Calculated properties

- HfZrO4 [Pc], Cr on Hf's site, net spin 3 μB at charge -1 and 4 μB at charge -2: r²SCAN (remark: the host also self-traps holes; such values missed their lab check) emission width at 0 K (hole capture at charge -2) 0.55 eV
- ferroelectric orthorhombic HfO2, defect pair of an Al-on-Hf substitution and an Y-on-Hf substitution, charge -1, spin 1/2, about C1 symmetry, nucleus: Hf with 7 O at 2.06 to 2.30 Å, 3.58 Å from the atom with the most spin: HSE (remark: this charge is never the stable one; the electron may be partly the host's own) net spin on the atom (in its Voronoi cell) -0.001 electrons, net d spin on the atom (in its PAW sphere) -0.002 electrons
- zinc-blende AsGa, defect pair of a Si-on-Ga substitution and the Ga vacancy, in its lowest form at each charge: DD-r²SCAN (remark: the spin is unsure) lowest principal value of the elastic dipole (positive if it expands the crystal) (charge 0) -9.5 eV, middle principal value of the elastic dipole (positive if it expands the crystal) (charge 0) -9.4 eV, highest principal value of the elastic dipole (positive if it expands the crystal) (charge 0) -2.8 eV
- the reaction CHCHCC* → C2H2* + C2* on Al/Cu-terminated η2-CuAl(001) (axes b < c < a): harmonic transition-state theory on optB88-vdW//rev-vdW-DF2 (remark: the same calculation in rev-vdW-DF2 missed its lab check on barriers) log10 of the forward rate constant in s⁻¹ (200 °C) 1.3, log10 of the forward rate constant in s⁻¹ (300 °C) 3.2, log10 of the forward rate constant in s⁻¹ (400 °C) 4.6, log10 of the backward rate constant in s⁻¹ (300 °C, per site at unit coverages) 6.0
- interstitial H in amorphous SnO2, mean over samples: HISS (remark: a learned potential made the glass; not checked against measurements) transition level below conduction band (+1/-1, between each charge's most stable site, counting only the hydride at -1) -0.93 eV
- Ir [Fm-3m], Cl-O pair (both atoms off-center substitutionals on Ir sites), 108-site supercell, 4.36 Å apart, on lattice sites 4.72 Å apart, sharing no host neighbours, Cl beside 3 Ir, O beside 3 Ir: r²SCAN change in the relaxation volume on pairing 0.3 Å³, largest displacement of a host atom 0.13 Å, Bader charge of Cl -0.30 e, shortest Cl-Ir distance 2.35 Å, displacement of Cl off the lattice site 0.58 Å, Bader charge of O -0.80 e
- reaction Rh(C2H4)(Cp)* → Rh(C2H4)* + (Cp)* on Rh(100): rev-vdW-DF2 (remark: this method missed its lab check; a bond is so stretched that an adsorbate may be little more than its pieces; a pose with a barely broken bond is lower; the barrier may be far too high, as the path may not begin at the reactant's lowest pose) activation barrier from the adsorbed reactant 0.75 eV
- the reaction SiH3Cl* → SiH3* + Cl* on Ni/Si-terminated NiSi(111) precovered with 1.7 CH2CHCH2 per nm², 1.16 nm² cell: optB88-vdW//rev-vdW-DF2 (remark: the same calculation in rev-vdW-DF2 missed its lab check on clean surfaces' barriers; the clean surface was searched harder than the layer; it binds differently on the clean surface) energy of the transition state less that on the clean surface, both relative to the gas -0.37 eV
- NH2/NH-terminated amorphous Si3N4 after structural rearrangement, one impact of a neutral 25 eV H atom, incident along the normal, aimed at a point 0.1 Å from the highest Si atom, on a line that passes 0.60 Å from H 0.7 Å above the top and 0.66 Å from N at the top, slab at 0 K: r²SCAN molecular dynamics (remark: one trajectory, not a mean; a learned potential made the glass) kinetic energy of the atoms that stay (at the run's end, after 114 fs) 2.50 eV, gain in potential energy (at the run's end, after 114 fs) 2.27 eV, energy carried off by the damping that stands for the surrounding solid (at the run's end, after 114 fs) 0.47 eV
- amorphous Ga-Zn-O with Ga:Zn = 1:5, Zn atom (neighbours O at 1.90 and 1.92 Å; H at 1.65 Å; nearest metal Ga at 2.57 Å; 1.56 Å from the defect) at an O vacancy holding one H (charge 0; as H on metal; the missing O was bonded to 1 Ga and 2 Zn; nearest metals Zn at 1.6 Å, Ga at 1.9 Å, Zn at 1.9 Å, Zn at 3.1 Å and Zn at 3.5 Å): HSE06 on r²SCAN geometries (remark: not checked against measurements; a learned potential made the glass; it may ionize in a larger cell; the isotropic part lacks core polarization; this form is never the stable one in HSE06) isotropic ⁶⁷Zn hyperfine coupling 16.3 MHz, principal ⁶⁷Zn hyperfine value (smallest in size) 2.9 MHz, principal ⁶⁷Zn hyperfine value (middle in size) 9.2 MHz, principal ⁶⁷Zn hyperfine value (largest in size) 36.8 MHz
- low-density a-InGaZnO4 (ρ = 5.53 g/cm³), In atom (bonded to 6 O; 3.57 Å from the defect) at an O vacancy holding two H (charge 0; as two H on metals; the missing O was bonded to 3 In and 1 Ga; nearest metals Ga at 1.9 Å, In at 2.3 Å, In at 2.4 Å, In at 2.8 Å and Zn at 3.3 Å): HSE06 on r²SCAN geometries (remark: such values missed their lab check, which had only other elements; a learned potential made the glass; includes a lasting rearrangement of the glass) quadrupole coupling C_Q of ¹¹⁵In 104 MHz
- bixbyite In2O3 [Ia-3], defect pair of a Ga-on-In substitution and the In vacancy, on the In site with 6 O neighbours at a mean 2.19 Å and the In site with 6 O neighbours at a mean 2.19 Å, net spin 1 μB at charge 0 and 0 μB at charge -1: HISS (remark: such barriers missed their lab check, and real ones can be far lower) classical capture barrier from the configuration-coordinate curves (electron capture at charge 0) 0.09 eV, Marcus capture barrier (electron capture at charge 0) 0.09 eV